Nb (space group Im-3m), Sb migration by the vacancy mechanism, on Nb's site, paired with a vacancy of Nb; optB86b-vdW on r²SCAN geometries (remark: the same calculation in r2SCAN missed its lab check on differences between solutes); Ea for diffusion, equilibrium cv 3.18 eV; Ea for diffusion at constant cv 0.38 eV
In-Ga-Zn oxide (amorphous, 3:2:1 metal atomic ratio), In atom (bonded to 6 O; 3.77 Å from the defect) at an O vacancy holding one H (charge +1; as H on metal; the missing O was bonded to 1 In, 1 Ga and 1 Zn; nearest metals Ga at 1.8 Å, In at 2.1 Å, Zn at 2.3 Å, Ga at 3.1 Å and In at 3.7 Å); HSE06 on r²SCAN geometries (remark: such values missed their lab check, which had only other elements; a learned potential made the glass); ¹¹⁵In C_Q -105 MHz
ordered In0.75Al0.25As (space group P-43m), Cd_Al defect, ordered alloy, chemical potentials referenced to the elemental phases; r²SCAN+rVV10 with HSE06 band edges (remark: not checked against measurements); defect formation enthalpy with the Fermi energy at midgap 1.27 eV; equilibrium charge state for a mid-gap Fermi level -1 e
reaction TiCpCl3* + SiCl3* → TiCpCl2* + SiCl4* on Si/Ti-terminated Ti5Si3(0001); harmonic transition-state theory on RPBE//rev-vdW-DF2 (remark: the program warned about an electronic state; an adsorbate's ring lies on the surface, and has nearly left its metal; close to its periodic image, so may depend on the cell's size; only an estimate, as no saddle converged); log₁₀(k_−1/s⁻¹), reverse step, per site with θ = 1 for each reacting adsorbate, T = 300 °C -3.6
gaseous P(SH), name: (sulfanyl)phosphorus; binary-encounter-Bethe (BEB) theory on G0W0 levels//ωB97X-D3(BJ) (remark: not checked against measurements; a ground state's spin is unsure); total electron-impact ionization cross section at 10 eV 0.236 Å²; total electron-impact ionization cross section at 12 eV 0.849 Å²; total electron-impact ionization cross section at 15 eV 2.22 Å²; total electron-impact ionization cross section at 20 eV 4.28 Å²; total electron-impact ionization cross section at 30 eV 6.78 Å²; total electron-impact ionization cross section at 50 eV 8.24 Å²
4H-SiC(0001), with one OH on each top Si atom, ordered monolayer of the silanetriol C12H25F3O3Si (O-H* + R-Si(OH)3 → O-Si(OH)2R* + H2O, R = 12,12,12-trifluorododecyl), 4.88 molecules per nm², 2 per cell; rev-vdW-DF2 (remark: this kind of calculation missed its lab check; on the hexagonally stacked one of this polytype's two terraces; the silanes aren't cross-linked); monolayer thickness d between the uppermost atoms of the uncoated substrate and of the molecules, neglecting H 16.6 Å
amorphous Ga-Zn-O with Ga:Zn = 5:1, Ga atom (bonded to 4 O; 2.98 Å from the defect) at interstitial H (charge -1; as H on metal; nearest metals Ga at 1.7 Å, Ga at 1.8 Å, Ga at 2.8 Å, Ga at 3.0 Å and Ga at 3.6 Å); DFT (r2SCAN) (remark: such values missed their lab check; a learned potential made the glass; usually not the lowest form at this charge; includes a lasting rearrangement of the glass); ⁷¹Ga QCC (C_Q) -12.8 MHz; asymmetry parameter of the nuclear quadrupole interaction 0.71
(101) surface of α-cristobalite SiO2 with 4.9 Q³ silanols per nm², reaction Ta-O-H* + SiH3(NiPr2) → Ta-O-SiH3* + HNiPr2 (next cycle's ligand exchange; following O-H* + TaCl5 → O-TaCl4* + HCl and then O-TaCl4* + H2O → O-TaCl3(OH)* + HCl and then O-TaCl3(OH)* + H2O → O-TaCl2(OH)2* + HCl and then O-TaCl2(OH)2* + H2O → O-TaCl(OH)3* + HCl and then O-TaCl(OH)3* + H2O → O-Ta(OH)4* + HCl; the grafted Ta is bonded to one O and one OH of the surface), in-plane supercell area of 1.63 nm²; HSE06-D3(BJ)//r²SCAN+rVV10 (remark: r2SCAN+rVV10 missed its lab check on barriers; a barrierless path may exist; a higher saddle may lie on the way; the saddle covers only a later part of the step; the saddle covers only part of the step); reverse barrier from the adsorbed products 0.41 eV